HSE03 predicts that Ge3CO8 in C2 (at the lattice parameters of Si3CO8) has a calculated bandgap energy of 5.1 eV.
PBE predicts that BaGeCO in R3m has a calculated bandgap energy of 0.0 eV.
HSE06@PBE predicts that SnO2 in P21 has a calculated bandgap energy of 3.7 eV. In the lab, SnO2 (P42/mnm) shows a band gap of 3.5 eV (n-type electrode).
GW (G0W0@PBE) gives ScHO2 in R-3m a calculated bandgap energy of 6.3 eV.